First-principles data

a collision-limit estimate on ωB97M-V//PBE0-D3(BJ) run on gas-phase reaction Mo(NH2)6 → Mo(NH2)5 + NH2 (remark: not checked against measurements) finished: log10 of the upper-bound first-order rate constant (s⁻¹) in the high-pressure limit at 200 °C = 5.6, log10 of the upper-bound first-order rate constant (s⁻¹) in the high-pressure limit at 300 °C = 8.2, log10 of the upper-bound first-order rate constant (s⁻¹) in the high-pressure limit at 400 °C = 10.0
ωB97M-V//ωB97X-D3(BJ) run on gaseous ZrCl3(OSiMe3), name: trichloro(trimethylsiloxo)zirconium finished: C 2p contribution to the hole orbital after ionisation without geometry relaxation = 54 %, O 2p contribution to the hole orbital after ionisation without geometry relaxation = 19 %, Si 3p contribution to the hole orbital after ionisation without geometry relaxation = 9 %, H 1s contribution to the hole orbital after ionisation without geometry relaxation = 6 %, Cl 3p contribution to the hole orbital after ionisation without geometry relaxation = 5 %, hole-orbital RMS radius (vertical ionisation) = 2.1 Å
PBE0-D3(BJ)//ωB97X-D3(BJ) run on gaseous TiOBr⁻, triplet, anion of: bromooxotitanium (remark: the singlet is spin-contaminated, so the true gap is probably about twice this) finished: singlet–triplet splitting ΔEST (singlet minus triplet, no ZPE) = 0.20 eV
ωB97M(2)//PBE0-D3(BJ) run on gas-phase reaction MoO2F2 + H2 → MoO2HF + HF (remark: not checked against measurements) finished: enthalpy of activation, ΔH‡, at T = 298 K for a single step, with separated reactants as the zero of enthalpy = 157.6 kJ/mol
PBE0-D3(BJ)//ωB97X-D3(BJ) run on the gas-phase dissociative ionization e⁻ + C2F4 → C2F3⁺ + F + 2 e⁻, parent molecule: tetrafluoroethylene (remark: a ground state's spin is unsure) finished: thermochemical onset at 0 K = 15.18 eV
r2SCAN+rVV10 run on ZnTe, Ru at the Zn position (Ru_{Zn}) (remark: the spin is unsure) finished: local magnetic moment on the Ru atom in charge state -1, within its PAW sphere = 2.09 Bohr magnetons
rev-vdW-DF2//r2SCAN+rVV10 run on bare W(110) slab, reaction [CH2O]* + Hf(NEtMe)4 → NEtMe* + [CH2O]Hf(NEtMe)3* (Hf(NEtMe)4 = tetrakis(ethylmethylamido)hafnium) at a full inhibitor layer of trimethoxy(propyl)silane (bound by Si(nPr)(OMe)3 → SiC5H13O2* + CH2O* + ½ H2; 2.0 per nm²), 1.48 nm² cell (remark: not checked against measurements; other bonds change too) finished: ΔETS (vs. separated reactants) = 1.66 eV, energy barrier with respect to the adsorbed state = 2.52 eV, ΔEr for forming the adsorbed products from the non-interacting reactants = 0.48 eV
r2SCAN+rVV10 run on shorted FeCAP made of (001)-oriented Pca21 Hf0.5Zr0.5O2 and Mo(110) electrodes, 8 cation planes thick, ordered alloy, bcc Mo strained to fit the film, abrupt single-domain model, polarization counted from cubic fluorite, with 1/2 N added for each outermost cation at its top interface, at the top electrode (remark: this method missed its lab check; includes any change in the interface's bonding) finished: ferroelectric modulation of the electron barrier height (polarisation away from minus towards the electrode) = -0.08 eV, switching-induced shift of the electron injection barrier, extrapolated to a thick film (P away from minus toward the electrode) = -0.08 eV, effective screening length λ_eff = -0.007 Å
r2SCAN ΔSCF on r2SCAN+rVV10 geometries run on amorphous InGaZnO4 with 6.9 OH per nm² (remark: its lab check passed, but had no case like this; one small patch, and a learned potential made the glass; the surface is metastable, as it has a lower form) finished: binding energy Eb of the 1s level of interior oxygen approximately 5 Å deep (with respect to the vacuum level, aligned to one measured peak) = 534.55 eV
RPBE//r2SCAN+rVV10 run on initially bare Ru(0001), after adsorbing 23.8 O per nm², removal of one surface atom as RuO4(g), 0.76 nm² cell (remark: not checked against measurements; a rebuilt layer, which a real surface needn't reach; an upper bound; r2SCAN+rVV10's magnetism here may be an artefact) finished: ΔE_removal at the most favorable site found, with any ligands drawn from the surface = -0.03 eV
r2SCAN+rVV10 run on clean Si(001)-2×1, band of the wag of SiH2 bonded to two Ge (one mode per cell) at the reacting site after the step SiH2(g) → SiH2* (at the two atoms of one dimer (bare Ge and bare Ge)), 2.4 nm² cell (remark: not checked against measurements; this method's intensities are noisy on Si and Ge, and weak ones by twofold or more; the product may have lower forms) finished: surface-normal component of the infrared intensity per cell = 0.1 km/mol
ωB97M-V//ωB97X-D3(BJ) run on gaseous GaMe2F, name: fluorodimethylgallium finished: first vertical ionization energy = 10.33 eV
transition-state theory on rev-vdW-DF2//r2SCAN+rVV10 (no better than guessing on published processes) run on pristine Cu(111) against a methylated amorphous SiO2 model of SiOCH bearing 2.8 Si-CH3 and 1.4 OH groups per nm², initial uptake of bis(ethylcyclopentadienyl)ruthenium after the inhibitor butylphosphonic acid (100 Pa; a layer with a one-molecule gap in each cell wherever it stays, which leaves SiOCH with none), precursor at 10 Pa (remark: this method missed its lab check on sticking probabilities; first steps on ideal surfaces, not a film's selectivity; one patch of a glass that a learned potential made; the limits are for a further step that takes 1 s or no time; the slab may have a lower form; this approach missed its lab check on selectivity; uptake on Cu(111) is rough; uptake on SiOCH may be too high) finished: lower limit of log10 of the uptake-rate ratio Cu(111)/SiOCH at 150 °C = -14.3, upper bound on log10 of the uptake-rate ratio, Cu(111) to SiOCH, at 150 °C = -11.3
r2SCAN ΔSCF on r2SCAN+rVV10 geometries run on hydroxylated α-Al2O3(0001), with 15.3 bridging OH per nm², surface O atom (bonded to 2 Al, and to Si of the adsorbate; 0.1 Å above the adsorbate-free surface's top heavy atom; one of 2 alike) beside the adsorbed product of the step O-H* + O-SiHCl2* → (O)2SiHCl* + HCl (earlier: SiHCl3 binds at O-H and loses Cl as HCl), coverage 0.73 per nm² (remark: its lab check passed, but had no case like this; the product may have lower forms) finished: EB(O 1s) (adsorbate-free surface E_vac = 0, calibrated to one experimental line) = 535.00 eV, O 1s binding energy shift relative to the substrate peak = 0.76 eV, initial-state component of the O 1s binding energy shift with respect to the substrate line = 0.41 eV, core-hole screening contribution to the O 1s BE shift relative to the substrate signal = 0.35 eV
DD-r2SCAN run on low quartz (SiO2), Se at the O position (Se_{O}), in its lowest form at each charge (remark: not checked against measurements) finished: lowest eigenvalue of the elastic dipole tensor in charge state 0 (positive for lattice expansion) = 2.9 eV, second-largest principal component of the elastic dipole tensor for charge state 0 (positive if the defect expands the lattice) = 5.2 eV, largest principal value of the elastic dipole tensor in charge state 0 (positive for lattice expansion) = 13.0 eV
r2SCAN+rVV10 run on otherwise adsorbate-free Si(001)-(2×1), reaction Cl* + H* → HCl(g) (recombinative desorption) at the two atoms of one dimer (Ge-Cl and Ge-H), 2.36 nm² cell finished: ZPE correction to Ea = -0.08 eV, zero-point energy correction to the reaction energy to the separated products = -0.06 eV
rev-vdW-DF2 run on bare monoclinic WO3(001), ordered monolayer of the amine C10H6F17N (R-NH2 → RNH2*, R = 1H,1H,2H,2H-perfluorodecyl), 3.69 molecules per nm², 2 per cell (remark: not checked against measurements) finished: reaction energy per molecule relative to the uncoated surface and gas-phase molecules (negative = favorable) = -2.20 eV, reaction energy per unit area relative to the uncoated surface and gas-phase molecules (negative = favorable) = -8.1 eV/nm²
optB88-vdW//rev-vdW-DF2 run on c-[C(CH2CH3)CH2CH2CHCH] adsorbed on RuAl(100) with Al termination (remark: the same calculation in rev-vdW-DF2 missed its lab check) finished: formation energy relative to CH4(g) and H2(g) = 5.14 eV
r2SCAN+rVV10 run on otherwise adsorbate-free Ge(001)(2×1), band of the bend of GeH bonded to three Ge (2 modes per cell) at the reacting site before the step I* + H* → HI(g) (at facing atoms of two dimer rows (Ge-I and Ge-H)), 2.6 nm² cell finished: intensity-weighted mean harmonic frequency = 545 1/cm, harmonic frequency ω of the deuterated analog (D for H) = 388 1/cm
RPBE//PBE0-D3(BJ) run on gas-phase reaction CH2NH → HCN + H2 (remark: not checked against measurements) finished: molar enthalpy of reaction at 298 K = 43.8 kJ/mol
ωB97M-V/SMD//B3LYP-D4 with no outer waters run on aqueous [InCl4(H2O)2]⁻, distorted octahedral, singlet finished: In partial atomic charge (IAO) = 1.10 e, mean IAO charge of the coordinated chlorine atoms = -0.59 e, average intrinsic atomic orbital (IAO) charge per coordinated water molecule = 0.12 e, most positive IAO partial charge among the hydrogen atoms = 0.428 e
r2SCAN+rVV10 run on metal-ferroelectric-metal stack of (111)-oriented Pca2_1 Hf0.5Zr0.5O2 and Cu(111) electrodes at zero bias, 6 cation planes thick, ordered alloy, fcc Cu strained to fit the film, abrupt single-domain model, polarization counted from cubic fluorite, planes counted from the interface that the polarization points away from (remark: not checked against measurements; the electrode is strained by up to 5.7%) finished: out-of-plane polar cation–anion displacement δz in cation plane 1 = 0.14 Å, out-of-plane polar cation–anion displacement δz in cation plane 2 = 0.16 Å, out-of-plane polar cation–anion displacement δz in cation plane 3 = 0.16 Å, out-of-plane polar cation–anion displacement δz in cation plane 4 = 0.16 Å, out-of-plane polar cation–anion displacement δz in cation plane 5 = 0.16 Å, out-of-plane polar cation–anion displacement δz in cation plane 6 = 0.21 Å
r2SCAN+rVV10 run on polar orthorhombic (Pca21) HfO2 with Al on 6.25% of the cation sites, Ce on 3.12% of the cation sites and compensating vacancies on 1.56% of the O sites, stress-free, one quasi-random Hf29Al2CeO63 cell, single domain, axis 1 the long one and 3 along the polarization as counted from fluorite (remark: not checked against measurements) finished: piezoelectric charge coefficient (d33) = -2.8 pm/V, piezoelectric charge coefficient (d31) = -2.5 pm/V, piezoelectric charge coefficient (d32) = -1.9 pm/V, piezoelectric charge coefficient (d15) = -2.4 pm/V, piezoelectric charge coefficient (d24) = 7.8 pm/V, effective piezoelectric coefficient d33,f of a clamped film along c = -4.08 pm/V
RPBE+D4 run on interstitial N at the coincidence interface of NiAl(110) with two sheets of graphene, one solute atom per 1.04 nm², matched at 9:20 surface cells, rotated by 30°, graphene strained by 0.8% and -1.2% (remark: the same calculation in r2SCAN missed its lab check; an idealized interface, with no sites tried inside the graphene) finished: change in work of separation per solute atom (Rice-Wang model, solute left on the graphene surface, negative for embrittlement) = 4.57 eV